Simulation summary

Task: estimate the HSE06 on r²SCAN geometries result for an O atom (bonded to 3 In and 1 Ga; 2.49 Å from the defect) at an O vacancy (charge +2; the missing O was bonded to 4 In; nearest metals In at 1.8 Å, In at 2.3 Å, In at 2.5 Å, In at 2.8 Å and Ga at 3.5 Å) in a-InGaO (In:Ga = 2:1) (remark: such values missed their lab check; a learned potential made the glass; includes a lasting rearrangement of the glass).
Answer: ¹⁷O quadrupolar coupling constant C_Q 3.15 MHz

Task: estimate the r2SCAN result for N replacing O near the interface of SiO₂ on the polar GaN surfaces (6.0 Å into amorphous SiO₂ from interface 2 (N face, (0001̄), of GaN), site bonded to 2 Si) (remark: one site in one model; shallow levels aren't counted; includes a wider rearrangement of the stack; a more oxidized form may be more stable).
Answer: preferred charge state in the p-type limit (Fermi level at the GaN VBM) 3 e and stable charge state at the CBM of GaN -1 e

Q: What does r²SCAN ΔSCF give for amorphous Ga-Zn oxide (Ga:Zn = 1:2) (defect-free, quenched sample 6) (remark: such values missed their lab check; a learned potential made the glass)?
A: The Δ[EB(O 1s) − EB(Ga 2p)] (mean binding energies, relative to crystalline β-Ga₂O₃) is -0.15 eV and the change in the site-averaged binding-energy spacing ΔEB(O 1s − Zn 2p) on going from crystalline ZnO to the sample is -0.20 eV.

Q: What does r²SCAN on HSE06 geometries give for the (O_{P}–V_{Ga}) defect complex in zinc-blende gallium monophosphide (charge 0, spin 1, about C3v symmetry, nucleus: O with 3 Ga at 1.99 Å, part of the defect, 4.25 Å from the atom with the most spin) (remark: in a test radical the isotropic part was over 25% off the all-electron value)?
A: The ¹⁷O A_iso is 0.64 MHz and the anisotropic ¹⁷O hyperfine coupling constant b (A∥ = a + 2b) is 0.03 MHz.

Q: What does r²SCAN+rVV10 give for the etch step *ZnF2 + *O + HF(g) + HF(g) → *ZnF2-F + *O-H + HF(g), where F is shared with Zn and Zn (HF splitting its H-F bond over ZnF2 and O, with a second HF as the proton's relay) on fluorinated wurtzite ZnO(0001) (5.6 bridging F nm⁻²) (1.08 nm² surface cell) (remark: the polar slab has an unscreened field)?
A: The E_coads(with ZPE) − E_coads(without ZPE) for both molecules before reaction is 0.12 eV.

Q: What does r²SCAN+rVV10 on rev-vdW-DF2 geometries give for an ordered monolayer of the alkyne C14H26 (Ge-H* + R-C≡CH → Ge-CH=CHR*, R = dodecyl) on H-passivated Ge(111) surface with one H per top-layer Ge (surface density 3.61 molecules per nm², 1 in each cell) (remark: not checked against measurements)?
A: The grafting energy per molecule from the vapour onto the ungrafted surface (favourable when negative) is -2.97 eV.

Q: What does r2SCAN give for the (Sr_{Hf}–Ta_{Hf}) defect complex in hafnium zirconate (HfZrO₄) [Pc] (ordered alloy, ground-state structure in each charge state) (remark: the supercell may bias an open shell's anisotropy; not checked against measurements)?
A: The lowest diagonal component of the elastic dipole tensor in its principal axes, for charge state -2 and a Fermi level at the valence band edge (positive if it swells the crystal) is 11.9 eV, the middle eigenvalue of the elastic dipole tensor, charge state -2, EF at the valence band maximum (positive for lattice expansion) is 19.2 eV and the P_max(q = -2, EF = E_VBM), largest eigenvalue of the elastic dipole tensor (positive = expansion) is 24.2 eV.

Task: estimate the r²SCAN on r²SCAN+rVV10 geometries result for the reaction La-O + H2 → La-H + H-O of one molecule with one La-O bond in LaAlO₃ in the amorphous state (at the bond with the lowest-energy activated complex found) (remark: barely checked against measurements; a learned potential made the glass; probably about 0.2 eV too low, to judge by coupled cluster on molecules; the search is unsure in glasses with a metal; the attacked bond doesn't fully break).
Answer: activation energy relative to the molecule's lowest-energy state next to the bond 0.30 eV

Task: estimate the harmonic transition-state theory on rev-vdW-DF2 result for Si₂Cl₆* dissociation to 2 SiCl₃* on the Si termination of TaSi₂(101̄2), precovered with 15.7 F per nm² (surface cell area 1.53 nm²) (remark: this method missed its lab check on clean surfaces' barriers; the surface itself rearranges; the layer rearranges into a lower form than its reference; the layer has a lower arrangement that the search missed; the barrier may be far too high, as the path may not begin at the reactant's lowest pose; counts from the reactant's rearranged layer; the top may be too high, as its layer is in a higher form than the reactant's; the search may have missed a lower arrangement of the layer; may include a further rebuilding of the surface; may be too fast, as any rise to the separated fragments isn't counted; further bonds break past the saddle).
Answer: log10 of the forward rate coefficient in s⁻¹ at 200 °C -31.8, log10 of the forward rate coefficient in s⁻¹ at 300 °C -24.1 and log10 of the forward rate coefficient in s⁻¹ at 400 °C -18.6

Task: estimate the harmonic transition-state theory on r²SCAN+rVV10//rev-vdW-DF2 result for the reaction H2O* + O* → 2 OH* on Al/Rh-terminated RhAl(110) precovered with 8.9 O per nm² (surface cell area 1.01 nm²) (remark: the same calculation in rev-vdW-DF2 missed its lab check on clean surfaces' barriers; the surface itself rearranges; the layer rearranges into a higher form than its reference, and a lower one may exist; may include a further rebuilding of the surface).
Answer: lg(kf/s⁻¹) at 200 °C, site-normalised, unit coverages 9.4, lg(kf/s⁻¹) at 300 °C, site-normalised, unit coverages 10.0, lg(kf/s⁻¹) at 400 °C, site-normalised, unit coverages 10.4 and log10 of the backward rate constant in site⁻¹ s⁻¹ at 300 °C and unit coverages 0.9

Task: estimate the r2SCAN result for Zr on Si's site near the interface of orthorhombic Hf0.5Zr0.5O2(100) on amorphous SiO2 (1.1 Å into the amorphous SiO2 from interface 1, at a site bonded to 4 O) (remark: one site in one model; shallow levels aren't counted).
Answer: preferred charge state with EF at the top of the valence band of orthorhombic Hf₀.₅Zr₀.₅O₂ 2 e and favored charge state at EF = EC of orthorhombic Hf₀.₅Zr₀.₅O₂ 0.00 e

Task: estimate the RPBE result for the (110) BCC V/(111) FCC Ir stack (lowest layer listed first, 15 and 14 surface cells matched, strain within 1.8%, close-packed rows parallel) (remark: the same calculation in r2SCAN missed its lab check; an idealized interface).
Answer: adhesion work of Ir atop V 5.47 J/m²

Task: estimate the RPBE//rev-vdW-DF2 result for Al(CH₃)₂* on Al/Sc-terminated Al₃Sc(111) precovered with 8.6 Br*/nm² (surface cell area 1.16 nm²) (remark: the same calculation in rev-vdW-DF2 missed its lab check on clean surfaces; the layer rearranges into a higher form than its reference, and a lower one may exist; an adsorbed state may be short-lived).
Answer: formation energy referenced to solid Al and gas-phase CH₄ and H₂ 1.13 eV

Task: estimate the ωB97M-V//ωB97X-D3(BJ) result for gaseous Co(NH2)(cod) (name: amido(1,5-cyclooctadiene)cobalt) (remark: not checked against measurements; spin-contaminated).
Answer: adiabatic EA 0.39 eV and vertical detachment energy of the anion 0.62 eV

Task: estimate the r²SCAN molecular dynamics result for the recoil ejection of Si(OH)2 from the surface of amorphous SiO2 with 2.1 OSiMe3 and 2.1 OH per nm² (kick along the outward normal to the group Si(OH)2 as a whole, which has 2 Si-O bonds to the surface and whose Si lies 4.83 Å below the highest atom, 1.45 nm² cell at 0 K, one trajectory after a recoil of 17.43 eV, the departing fragment being the kicked atoms with any ligands that hung on them, less any that have broken away) (remark: may be off, as the trajectory didn't conserve energy well; a learned potential made the glass).
Answer: force opposing the fragment's departure at 86.69 fs 0.57 eV/Å, force opposing the fragment's departure at 110.51 fs 2.88 eV/Å, force opposing the fragment's departure at 138.64 fs 4.20 eV/Å, force opposing the fragment's departure at 182.37 fs -1.71 eV/Å, force opposing the fragment's departure at 226.12 fs 2.58 eV/Å and force opposing the fragment's departure at 284.26 fs -2.02 eV/Å

Q: What does HISS + transition-state theory with r²SCAN prefactors give for oxygen vacancy in amorphous mixed In–Zn oxide, metal ratio In:Zn = 1:1 (162-atom model no. 6) (remark: a learned potential made the glass; not checked against measurements)?
A: The Arrhenius Ea of defect diffusivity D, charge +2, 100–400 °C is 1.38 eV and the log10 D0 (cm²/s), q = +2, 100–400 °C is -0.8.